DFT results

1. low-density a-InGaZnO4 (ρ = 5.53 g/cm³), Ga atom (bonded to 4 O at 1.82 to 1.89 Å), defect-free, quenched sample 5: r2SCAN with semicore states (remark: such values missed their lab check; a learned potential made the glass) ⁷¹Ga quadrupolar coupling constant C_Q 15.8 MHz